Calculated properties

## free-standing (01-11) film of 4 cation layers cut from hexagonal (P-3m1) La2O3, indices in the a, b, c = 3.9, 3.9, 6.1 Å setting, adsorbate-free
r2SCAN+rVV10 results
remark: the same calculation in HSE06 missed its lab check; the k-mesh can miss a band edge
depth of the bulk valence band maximum below the average of the two surface vacuum levels: 5.17 eV

## a free-standing (101) film of 8 cation layers cut from polar orthorhombic (Pca21) HfO2, polar axis c, 1×2 cell, with 3 × (OH⁻ added on the positive face and H⁺ added on the negative face) per 73 Å² cell
one-shot HSE06 on r2SCAN+rVV10 orbitals and geometries results
remark: not checked against measurements; sensitive to the arrangement of H; the k-mesh can miss a band edge
ionization potential of the positively poled surface: 6.99 eV
ionization potential (IP) of the negative polar face: 6.16 eV
electron affinity χ of the positively poled surface: 2.20 eV
χ (P⁻ surface): 1.37 eV
calculated bandgap (counting any surface states): 4.79 eV

## isolated slab with 5 metal-atom layers built from bulk non-polar Pbcn Hf$_{0.5}$Zr$_{0.5}$O$_2$ in the (111) orientation, 2 H$_2$O adsorbed on each side of the slab per 48 Å² cell, Hf and Zr on alternating planes, indexed to a 4.9 × 5.7 × 5.2 Å bulk cell
r2SCAN+rVV10 results
remark: not checked against measurements; sensitive to the arrangement of H; the k-mesh can miss a band edge
ionization energy of the surface with the higher vacuum level: 7.63 eV
ionisation potential referenced to the lower of the two faces' vacuum levels: 7.45 eV
electron affinity (EA) at the higher-vacuum-level face: 2.66 eV
χ (surface with lower E$_{vac}$): 2.49 eV
calculated bandgap (counting any surface states): 4.96 eV

## antipolar Pbca ZrO$_2$ (100) slab in vacuum (6 cation layers), Miller indices based on a 10.1 × 5.3 × 5.1 Å unit cell, relaxed in-plane lattice constants, areas taken before relaxation, unpassivated
one-shot HSE06 on r2SCAN+rVV10 orbitals and geometries results
remark: not checked against measurements; the k-mesh can miss a band edge
ionisation energy (mean of both faces): 8.19 eV
electron affinity referenced to the mean vacuum level of the two surfaces: 2.95 eV
calculated bandgap (counting any surface states): 5.24 eV

## free-standing (101) slab of tetragonal (P42/nmc) Hf$_{0.5}$Zr$_{0.5}$O$_2$ with 6 cation layers, indexed on a 3.6 × 3.6 × 5.2 Å cell, Hf and Zr in alternate planes, bare, doped with 2 Y for Hf and 1 O vacancy per 45 Å² cell, dopants in the outermost cation layer
one-shot HSE06 on r2SCAN+rVV10 orbitals and geometries results
remark: not checked against measurements; the doped film is only metastable; the k-mesh can miss a band edge
E$_{vac}$ − E$_{VBM}$ at the surface closest to the dopants: 7.68 eV
energy from the valence band maximum to the vacuum level at the far face: 7.82 eV
electron affinity (EA) at the face closest to the dopants: 2.12 eV
electron affinity E$_{ea}$ of the film face away from the dopants: 2.26 eV
calculated bandgap (counting any surface states): 5.56 eV

## freestanding anatase-phase (I41/amd) TiO$_2$ nanosheet with (100) faces and 8 cation layers, (2×1) cell, 7 HF(ads)/72 Å² on each side
r2SCAN+rVV10 results
remark: not checked against measurements; some molecules are loosely bound and turn easily; sensitive to the arrangement of H; the k-mesh can miss a band edge
ionisation energy (mean of both faces): 8.47 eV
electron affinity referenced to the mean vacuum level of the two surfaces: 5.70 eV
calculated bandgap (counting any surface states): 2.77 eV

## free-standing α-Al$_2$O$_3$(0001) slab (corundum, R$\bar{3}$c) with 8 cation layers, orientation given for a 4.8 × 4.8 × 13.0 Å bulk cell, each surface carrying 3 adsorbed H$_2$O per 20 Å²
r2SCAN+rVV10 results
remark: the same calculation in HSE06 missed its lab check; sensitive to the arrangement of H; the k-mesh can miss a band edge
depth of the bulk valence band maximum below the average of the two surface vacuum levels: 5.71 eV

## 4-cation-layer rutile (P42/mnm) GeO$_2$(110) slab in vacuum, (2×1) cell, 2 H$_2$O(ads)/36 Å² on each side
one-shot HSE06 on r2SCAN+rVV10 orbitals and geometries results
remark: this method missed its lab check; sensitive to the arrangement of H; the k-mesh can miss a band edge
depth of the bulk valence band maximum below the average of the two surface vacuum levels: 7.89 eV

## freestanding AlN thin film with (11$\bar{2}$0) orientation and 16 cation layers derived from the wurtzite structure (P63mc), clean surface
one-shot HSE06 on r2SCAN+rVV10 orbitals and geometries results
remark: this method missed its lab check; the k-mesh can miss a band edge
depth of the bulk valence band maximum below the average of the two surface vacuum levels: 6.79 eV

## free-standing β-Ga$_2$O$_3$ (100) slab (C2/m phase) with 6 cation layers, orientation referred to a 12.2 Å × 3.0 Å × 5.8 Å cell, 2×1 periodic cell, after adsorption of 2 HF per 35 Å² on each face
one-shot HSE06 on r2SCAN+rVV10 orbitals and geometries results
remark: not checked against measurements; sensitive to the arrangement of H; the k-mesh can miss a band edge
ionisation energy (mean of both faces): 8.46 eV
electron affinity referenced to the mean vacuum level of the two surfaces: 4.17 eV
calculated bandgap (counting any surface states): 4.29 eV